Calculated properties

At the DFT-PBEsol level, GeSiB5 [C2, monoclinic] shows a formation enthalpy of 0.0 eV atom⁻¹.

According to the study of doping limits (r²SCAN+rVV10, against HSE06's band edges), SrMg2As2 [P-3m1] has a p-type Fermi-level pinning energy above the valence-band maximum of -0.24 eV, an n-type doping limit below the CBM of -0.39 eV and a larger of the n-type and p-type doping limits of -0.24 eV.